Computed values

gas-phase reaction BiMe2(nPr) → BiMe2 + nPr; a collision-limit estimate on ωB97M(2)//PBE0-D3(BJ) (remark: not checked against measurements); log10 of an upper bound on the high-pressure rate constant in s⁻¹ (200 °C) -3.7; log10 of an upper bound on the high-pressure rate constant in s⁻¹ (300 °C) 0.4; log10 of an upper bound on the high-pressure rate constant in s⁻¹ (400 °C) 3.2
Si(001)-(2×1):H with rebonded SB steps, reaction Si3H8(g) + H* → Si2H5* + SiH4(g) (exchange with a surface group; the molecule's Si atom gives one of its own H atoms to the leaving group, and takes the surface's) at a surface Si atom that is rebonded to a step, 4.73 nm² cell; RPBE//r²SCAN+rVV10 (remark: not checked against measurements); activation barrier (from the adsorbed state) 1.81 eV; transition-state energy (relative to the separated reactants) 2.08 eV; reverse barrier (from the adsorbed products) 1.88 eV; overall barrier (largest rise from any state to a later one, desorption included) 2.08 eV
gas-phase dissociative ionization e⁻ + SiH3(NEtMe) → SiH3⁺ + NEtMe + 2 e⁻; PBE0-D3(BJ)//ωB97X-D3(BJ) (remark: not checked against measurements); thermochemical threshold energy at 0 K 11.79 eV
CHCHCCH on Ru(101̄1); RPBE//rev-vdW-DF2 (remark: the same calculation in rev-vdW-DF2 missed its lab check); formation energy (against CH4(g) and H2(g)) 4.50 eV
CH₃NH₂* dissociation to CH₃* + NH₂* on RuAl(100)-Al; optB88-vdW//rev-vdW-DF2 (remark: not checked against measurements; the program warned about an electronic state); reaction energy (each species adsorbed separately) -1.04 eV
dissociation of adsorbed SiH₃I into SiH₂I* and H* on Si-terminated NbSi₂(101̄2); harmonic transition-state theory on optB88-vdW//rev-vdW-DF2 (remark: the same calculation in rev-vdW-DF2 missed its lab check on barriers; it probably has a faster way to split; the saddle is mainly another motion than the bond's breaking); log10 of the forward rate constant in s⁻¹ (200 °C) 10.9; log10 of the forward rate constant in s⁻¹ (300 °C) 11.1; log10 of the forward rate constant in s⁻¹ (400 °C) 11.2; log10 of the reaction probability per collision from the gas (300 °C) -0.4
H-transfer step from adsorbed CH₃CH₂NHCH₃ to the Ir(111) surface, CH₃CH₂NHCH₃* → CH₃CHNHCH₃* + H*; optB88-vdW//rev-vdW-DF2 (remark: not checked against measurements); reaction energy (each species adsorbed separately) -0.29 eV
reaction of adsorbed Mo(NH₃)F₃ to form adsorbed Mo(NH₂)(HF)F₂ at the molybdenum/nitrogen-terminated (001) face of beta-phase Mo₂N; harmonic transition-state theory on optB88-vdW//rev-vdW-DF2 (remark: the same calculation in rev-vdW-DF2 missed its lab check on barriers); log10 of the forward rate constant in s⁻¹ (200 °C) 0.8; log10 of the forward rate constant in s⁻¹ (300 °C) 2.7; log10 of the forward rate constant in s⁻¹ (400 °C) 4.1; log10 of the backward rate constant in s⁻¹ (300 °C) 11.3